Simulation summary

Ga-Zn-O in the amorphous phase (Ga:Zn at. ratio 5:1), O atom (bonded to 2 Ga and 2 Zn; 2.85 Å from the defect) at an O vacancy holding one H (charge -1; as H on metal; the missing O was bonded to 3 Ga; nearest metals Ga at 1.6 Å, Ga at 2.1 Å, Ga at 2.2 Å, Zn at 3.2 Å and Ga at 3.6 Å) by LAK on r2SCAN geometries (remark: such values missed their lab check; a learned potential made the glass; metals trap two of the electrons) -> quadrupole coupling C_Q of ¹⁷O 2.73 MHz
AlH(CH3)2F* → Al(CH3)2F* + H* on Al/Ru-terminated RuAl(110) by r2SCAN+rVV10//rev-vdW-DF2 (remark: this method puts whole depositions too far uphill; the slab's lower magnetic state isn't used) -> reaction energy (each species adsorbed separately) -0.68 eV